Simulation summary

HSE06 ΔSCF gives a Si atom (bonded to 4 O at 1.57 to 1.71 Å; 3.2 Å from the defect's centre; 2.0 Å into the amorphous SiO2 from the interface) at a Si dangling bond (backed by three C) (charge +1; 0.6 Å into the 4H-SiC from the interface) in a stack of SiO$_2$ film on (1$\bar{1}$00)-oriented 4H-SiC (remark: atoms' shifts narrowly missed their lab check; one small model of the interface; the frozen core made Si's shifts 12% too large in test molecules) a ΔE$_B$(Si 2p) relative to the same atom in the defect-free system of 1.27 eV.

r²SCAN ΔSCF on HSE06 geometries predicts that a Si atom (bonded to 1 F at 1.60 Å, 1 O at 1.63 Å and 2 Si at 2.33 Å; bonded to the added F; 0.6 Å into the Si from the Si/SiO2 interface at the channel's upper face) at a Si dangling bond (backed by two Si and one O) with added F (charge 0; 0.1 Å into the amorphous SiO2 from the Si/SiO2 interface at the channel's upper face) in a stack of HfO$_2$/SiO$_2$/Si(001) stack (model 2) (remark: atoms' shifts narrowly missed their lab check; one small model of the interface; the frozen core made Si's shifts 12% too large in test molecules) has a binding-energy shift of the Si 2p photoemission line from its mean position in the defect-free Si interior of 2.02 eV.

PBEsol ΔSCF on HSE06 geometries predicts that a Si atom (bonded to 1 H at 1.50 Å, 2 O at 1.64 Å and 1 Si at 2.28 Å; bonded to the added H; 0.5 Å into the amorphous SiO2 from the interface) at interstitial H (charge 0; spin moment 1 μB; 0.1 Å into the Si from the interface) in a stack of SiO2 on Si(001) (model 2) (remark: atoms' shifts narrowly missed their lab check; one small model of the interface; the mean of any spin-split line; the frozen core made Si's shifts 12% too large in test molecules) has a ΔE$_B$(Si 2p) relative to the same atom in the defect-free system of -0.12 eV.

HSE06 ΔSCF predicts that a Si atom (bonded to 1 O at 1.63 Å, 2 N at 1.71 to 1.72 Å and 1 Si at 2.42 Å; 1.4 Å from the defect's centre; 1.0 Å into the amorphous Si4O5N2 from the interface) at an N vacancy (charge 0; spin moment 1 μB; 0.4 Å into the amorphous Si4O5N2 from the interface) in a stack of Si$_4$O$_5$N$_2$/Si(001) (remark: atoms' shifts narrowly missed their lab check; one small model of the interface; the mean of any spin-split line; the frozen core made Si's shifts 12% too large in test molecules) has a ΔE$_B$(Si 2p) relative to the same atom in the defect-free system of -0.25 eV.

HSE06 ΔSCF on r²SCAN geometries gives a F atom occupying a C lattice site paired with a Sc atom occupying a Si lattice site in 4H-carborundum (4H polytype, charge 0, on the C site with 4 Si at 1.89 Å and the Si site with 4 C at 1.89 to 1.90 Å, atom: Si with 1 F at 1.64 Å and 3 C at 1.83 to 1.84 Å, 1.6 Å from the defect) (remark: such values missed their lab check; the frozen core may make Si's shifts 10 to 20% too large) a Si 2p XPS chemical shift vs. the equivalent site in the defect-free crystal of 0.97 eV and a ΔE$_B$(Si 2p) relative to the perfect-crystal Si site average of 0.95 eV.

HSE06 ΔSCF predicts that a Si atom (bonded to 2 O at 1.61 to 1.64 Å, 1 N at 1.70 Å and 1 Si at 2.42 Å; 1.3 Å from the defect's centre; 0.1 Å into the amorphous Si3N4 from the interface) at an O vacancy (charge -1; spin moment 1 μB; 0.3 Å into the amorphous Si3N4 from the interface) in a stack of Si$_3$N$_4$ capped with SiO$_2$ (remark: atoms' shifts narrowly missed their lab check; one small model of the interface; the mean of any spin-split line; the carrier is trapped on other atoms nearby; the frozen core made Si's shifts 12% too large in test molecules) has a Si 2p core-electron binding energy shift (ΔCEBE), zeroed at the interior average of the amorphous Si$_3$N$_4$ film without the defect of -0.59 eV.

r²SCAN ΔSCF on HSE06 geometries gives a Si atom (bonded to 3 Si at 2.35 to 2.42 Å; 3.5 Å from the defect's centre; 3.4 Å into the Si from the interface) at a Si vacancy (charge -2; 3.4 Å into the Si from the interface) in a stack of fully strained Si$_{0.5}$Ge$_{0.5}$ on Si(001) (remark: atoms' shifts narrowly missed their lab check; one small model of the interface; the frozen core made Si's shifts 12% too large in test molecules) a ΔE$_B$(Si 2p) relative to the same atom in the defect-free system of -0.88 eV.

PBEsol ΔSCF on HSE06 geometries predicts that a Si atom (bonded to 1 N at 1.84 Å, 2 Si at 2.38 to 2.49 Å and 1 Ge at 2.53 Å; bonded to the added N; 1.8 Å into the Si0.75Ge0.25 from the Si0.75Ge0.25/SiO2 interface at the channel's upper face) at N on Si's site with added H (charge 0; 3.2 Å into the Si0.75Ge0.25 from the Si0.75Ge0.25/SiO2 interface at the channel's upper face) in a stack of HfO$_2$/SiO$_2$/Si$_{0.75}$Ge$_{0.25}$(001) (channel strained to Si) (remark: atoms' shifts narrowly missed their lab check; one small model of the interface; the alloy is an ordered stand-in; the frozen core made Si's shifts 12% too large in test molecules) has a ΔE$_B$(Si 2p) relative to the same atom in the defect-free system of 0.92 eV, a Si 2p binding-energy shift excluding final-state screening, vs. the same atom with no defect of 0.86 eV and a final-state (screening) contribution to the Si 2p binding energy shift relative to the same atom in the defect-free structure of 0.06 eV.

HSE06 ΔSCF predicts that a Si atom (bonded to 3 O at 1.69 to 1.75 Å and 1 Hf at 2.69 Å; 1.4 Å from the defect's centre; 0.6 Å into the amorphous SiO2 from the interface) at an O vacancy (charge -1; spin moment 1 μB; 0.6 Å into the amorphous SiO2 from the interface) in a stack of HfO$_2$ (monoclinic, (001) orientation) on SiO$_2$ (amorphous) (remark: atoms' shifts narrowly missed their lab check; one small model of the interface; the mean of any spin-split line; the frozen core made Si's shifts 12% too large in test molecules) has a Si 2p core-electron binding energy shift (ΔCEBE), zeroed at the interior average of the amorphous SiO$_2$ film without the defect of -2.79 eV.

HSE06 ΔSCF gives a Si atom (bonded to 4 O at 1.59 to 1.63 Å; 7.3 Å from the defect's centre; 0.6 Å into the amorphous SiO2 from the interface) at interstitial H (charge +1; 2.1 Å into the amorphous SiO2 from the interface) in a stack of interface model of orthorhombic Hf$_{0.5}$Zr$_{0.5}$O$_2$(100) on a-SiO$_2$ (remark: atoms' shifts narrowly missed their lab check; one small model of the interface; the alloy is an ordered stand-in; the frozen core made Si's shifts 12% too large in test molecules) a ΔE$_B$(Si 2p) relative to the same atom in the defect-free system of 0.08 eV.